DFT results

* Ir(CH2CHCH2)3(ads) → Ir(CH2CHCH2)2(CH2CCH2)(ads) + H(ads) on Ir(111) at a CH3C precoverage of 5.0 nm⁻², surface cell area 1.61 nm²: optB88-vdW//rev-vdW-DF2 (remark: the same calculation in rev-vdW-DF2 missed its lab check on clean surfaces' barriers; the barrier may be too low, as DFT didn't follow the whole path) E_a from the adsorbed reactant 0.41 eV, activation energy of the reverse reaction from the separately adsorbed products 2.15 eV